{"compound": "alpha-iron tetraphosphide (001)", "space_group": "P21/c", "system": "2 P termination above Fe and, on the other side, P termination above 2 P and P", "method": "r²SCAN", "mean surface energy γ [J m-2]": 1.70, "mean tensile surface stress averaged over in-plane directions [N/m]": 1.6}
{"compound": "Al2Ti5N3 (0001)", "space_group": "R-3m", "system": "Ti termination above N and Ti and, on the other side, Al termination above Ti, N and Ti", "method": "r²SCAN", "mean surface energy γ [J m-2]": 2.37, "mean tensile surface stress averaged over in-plane directions [N/m]": 1.8}
{"compound": "Ru6AlSi5", "space_group": "Immm", "system": "(011) surface, ending in half a plane of Ru over Si, Ru, Si and Ru and, on the other side, ending in half a plane of Ru over Si, Ru and Al", "method": "r²SCAN", "mean surface energy γ [J m-2]": 2.46, "mean tensile surface stress averaged over in-plane directions [N/m]": 1.9}
{"compound": "Ni3Ge4 (100)", "space_group": "C2/m", "system": "Ge termination above Ni", "method": "r²SCAN", "mean surface energy γ [J m-2]": 1.30, "mean tensile surface stress averaged over in-plane directions [N/m]": 0.0}